Computed values

crystal, system, method, remark, "isotropic As-75 hyperfine coupling constant of the atom with the largest spin density, charge state -1 [MHz]"
"As dangling bond (backed by one As, one Ga and one In) with added OH near the interface of Al2O3 on As-terminated In0.5Ga0.5As(001)", "0.9 Å into the In0.5Ga0.5As from interface 1, the upper As-terminated (001) face of In0.5Ga0.5As against Al2O3", hybrid DFT (HSE06), one site in one model; the passivant doesn't stay bonded at the defect; the defect moves or rebonds away from this site; this method missed its lab check, 212.6